Calculated properties

## tetragonal BaO3Ti, Zn replacing Ba
HSE06 hybrid DFT results
remark: the perfect host is probably unstable at 0 K; a charge may not be stable; the carriers may be the host's own; the host's gap is unsure
(3+/4+) level relative to the valence band maximum: 0.20 eV
(3+/4+) level's depth below the conduction band minimum: 3.17 eV

## monoclinic As2Se3, Mo replacing As, on the 4e site with 3 Se neighbours at a mean 2.43 Å
DD-RSH-CAM results
remark: a lower state may be missing; less sure for a partly filled d or f shell; a charge may not be stable
(1+/2+) level relative to the valence band maximum: 0.05 eV
(1+/2+) level's depth below the conduction band minimum: 2.14 eV

## Al7BN8 (No. 8), As replacing Al, an ordered alloy, on the 4b site with 4 N neighbours at a mean 1.90 Å
G₀W₀@r2SCAN + r2SCAN relaxation energies results
remark: the host's gap may be too narrow; not converged with the cell's size; not checked against measurements
(2-/0) level relative to the valence band maximum: 4.62 eV

## Al3N4Y (No. 8), Ti replacing Al, an ordered alloy, on the 2a site with 4 N neighbours at a mean 1.95 Å
DD-RSH-CAM results
remark: less sure for a partly filled d or f shell; this method missed its lab check
(0/1+) level relative to the valence band maximum: 3.22 eV
(0/1+) level's depth below the conduction band minimum: 1.05 eV

## AlN, Pt replacing Al, in its lowest form at each charge
r2SCAN meta-GGA results
remark: not checked against measurements
(1-/0) level relative to the valence band maximum: 2.40 eV
pressure coefficient of the (0/-1) transition level relative to the valence band maximum: 6 meV/GPa
pressure coefficient of EC − ε(0/-1): 36 meV/GPa

## beta-N4Si3 (No. 176), Re replacing Si, net spin 2 μB at charge +1 and 1 μB at charge 0
HISS results
remark: this method missed its lab check
(0/1+) level relative to the valence band maximum: 2.56 eV
(0/1+) level's depth below the conduction band minimum: 4.07 eV

## Pd on Pt's site in free-standing monolayer 1T-PtSe2
HSE06 hybrid DFT results
remark: such values missed their lab check
(1-/0) level relative to the valence band maximum: 1.88 eV
(1-/0) level's depth below the conduction band minimum: 0.10 eV
(0/-1) charge transition level relative to the vacuum level: -4.26 eV

## GeSi3 (No. 115), Cu replacing Ge, an ordered alloy
r2SCAN with HSE06 band edges results
remark: less sure for a partly filled d or f shell; a charge may not be stable; this method missed its lab check
(2-/1-) level relative to the valence band maximum: 0.90 eV
(2-/1-) level's depth below the conduction band minimum: 0.02 eV